Simulation summary

Calculations on cubic Pt<sub>6</sub>Cr<sub>2</sub>B in Fm-3m, cubic with r2SCAN meta-GGA yield a computed electronic band gap E<sub>g</sub> with SOC included of 0.00 eV.